r2SCAN on HSE06 geometries run on rutile titanium dioxide, cobalt-for-titanium substitution (Co_Ti), charge +1, spin 1, about C1 symmetry, nucleus: Ti with 6 O at 1.82 to 2.17 Å, 2.17 Å from the atom with the most spin (remark: hardly checked against measurements for such a metal; this charge is never the stable one; in a test radical the isotropic part was over 25% off the all-electron value) finished: ⁴⁷Ti Fermi contact term a_iso = 1.63 MHz, A_dip(⁴⁷Ti) (A∥ = A_iso + 2A_dip) = -0.11 MHz
HSE06 run on antiferrodistortive STO, chromium-for-titanium substitution (Cr_Ti), charge -1, spin 3/2, about C1 symmetry, nucleus: Ti with 6 O at 1.91 to 2.02 Å, 3.88 Å from the atom with the most spin, mean of 3 alike (remark: hardly checked against measurements for such a metal; some of the distortion may be the host's own; its structure isn't quite that of the measured centre) finished: ⁴⁷Ti Fermi contact term a_iso = 0.86 MHz, A_dip(⁴⁷Ti) (A∥ = A_iso + 2A_dip) = -0.02 MHz
HSE06 run on AlN (aluminum nitride), pair made of a carbon-for-nitrogen substitution and a titanium-for-aluminum substitution (C_N–Ti_Al), charge -1, spin 1/2, about Cs symmetry, nucleus: Ti with 1 C at 1.93 Å and 3 N at 2.02 to 2.10 Å, part of the defect and with the most spin (remark: transition-metal guests' couplings missed their lab check; much of the isotropic part may be the PAW potential's error; the orbital term is left out, and may be large) finished: ⁴⁷Ti Fermi contact term a_iso = 39.6 MHz
PBEsol on HSE06 geometries run on monoclinic HfO2 (P21/c), Sr on Hf's site next to Ti on Hf's site, charge -1, spin 1/2, about C1 symmetry, nucleus: Ti with 6 O at 1.84 to 2.17 Å, part of the defect, 2.85 Å from the atom with the most spin (remark: transition-metal guests' couplings missed their lab check; this charge is never the stable one) finished: ⁴⁷Ti Fermi contact term a_iso = 1.90 MHz, A_dip(⁴⁷Ti) (A∥ = A_iso + 2A_dip) = -0.26 MHz
HSE06 run on 4H-silicon carbide, pair made of a sulfur-for-carbon substitution and a titanium-for-silicon substitution (S_C–Ti_Si), 4H polytype, charge 0, spin 1, on the quasi-cubic site of C and the quasi-cubic site of Si, about C3v symmetry, nucleus: Ti with 4 C at 2.05 to 2.50 Å and 1 S at 2.31 Å, part of the defect and with the most spin (remark: transition-metal guests' couplings missed their lab check; much of the isotropic part may be the PAW potential's error; the orbital term is left out, and may be large) finished: ⁴⁷Ti Fermi contact term a_iso = 24.6 MHz
DD-PBE0 on HSE06 geometries run on beta-gallium(III) oxide, pair made of a titanium-for-gallium substitution and the oxygen self-interstitial (Ti_Ga–O_i), charge 0, spin 1/2, on the Ga site with 6 O at a mean 2.00 Å, about C1 symmetry, nucleus: Ti with 7 O at 1.92 to 2.22 Å, part of the defect, 1.93 Å from the atom with the most spin (remark: transition-metal guests' couplings missed their lab check; this charge is never the stable one) finished: ⁴⁷Ti Fermi contact term a_iso = 5.93 MHz, A_dip(⁴⁷Ti) (A∥ = A_iso + 2A_dip) = -0.25 MHz
HSE06 run on HfSiO4 (hafnium silicate) (I4_1/amd), titanium-for-hafnium substitution (Ti_Hf), charge -2, spin 1, about Cs symmetry, nucleus: Ti with 8 O at 2.12 to 2.71 Å, part of the defect and with the most spin (remark: transition-metal guests' couplings missed their lab check; much of the isotropic part may be the PAW potential's error; the orbital term is left out, and may be large) finished: ⁴⁷Ti Fermi contact term a_iso = 44.6 MHz
HSE06 run on HfZrO4 (HZO) (Pc), pair made of a carbon-for-oxygen substitution and a titanium-for-hafnium substitution (C_O–Ti_Hf), polar orthorhombic phase, Hf and Zr in alternate (001) planes, charge +1, spin 1/2, on the O site with 2 Hf and 1 Zr at a mean 2.11 Å, about C1 symmetry, nucleus: Ti with 6 O at 1.96 to 2.33 Å and 1 C at 2.02 Å, part of the defect, 2.02 Å from the atom with the most spin (remark: transition-metal guests' couplings missed their lab check; this charge is never the stable one; much of the isotropic part may be the PAW potential's error; the orbital term is left out, and may be large) finished: ⁴⁷Ti Fermi contact term a_iso = 0.36 MHz